Simulation summary

Task: estimate the DFT-PBEsol result for the band of the umbrella of SiH3 bonded to O (one mode per cell) at the reacting site before the step O-SiH3* + H2O → O-SiH2(OH)* + H2 (earlier: SiH3(NiPr2) binds at O-H and loses NiPr2 as HNiPr2) on α-cristobalite SiO2(101) with a single-silanol density of 4.9 nm⁻² (1.6 nm² cell) (remark: not checked against measurements).
Answer: infrared band strength per cell for out-of-plane polarisation 110 km/mol

Q: What does rev-vdW-DF2 give for the band of the symmetric Ge-H stretch of GeH3 bonded to Si (one mode per cell) at the reacting site after the step GeH4(g) → GeH3* + H* (at two neighbouring top atoms (bare Si and bare Si)) on otherwise H-passivated (111) surface of Si (1.2 nm² cell) (remark: not checked against measurements; the product may have lower forms)?
A: The infrared band strength per cell for out-of-plane polarisation is 29 km/mol.